Simulation summary

DFT (r2SCAN) run on NbPt3Si (P4/mmm) finished: formation enthalpy = -0.76 eV atom⁻¹
r2SCAN+U run on CoPdTiO6 (P312) finished: formation enthalpy = -1.49 eV atom⁻¹
DFT (r2SCAN) run on WFeB (Pnma, #62), (0 1 3)-oriented surface finished: E_vac − EF = 4.71 eV
DFT (r2SCAN) run on BaInNb2N5 (Pna21) finished: average volume per atom = 18.5 Å3/atom